First-principles data

At the PBEsol level, ordered Ga0.625Al0.375N (space group Cm, #8) (-0.75% uniaxial deformation along [001]) shows a unit-cell parameter a of 11.59 Å, a lattice constant b of 3.164 Å, a lattice parameter c of 10.84 Å, a mass per unit volume of 5.119 g/cm³, a mean nearest-neighbour distance of 1.908 Å and a shortest N nearest-neighbour distance of 1.886 Å. At the LDA level, ordered Ga0.2Al0.8Sb (space group R3m, #160) (biaxial ε∥ = +1.5%, (0001) plane) shows an electron band mass of 0.07 m₀.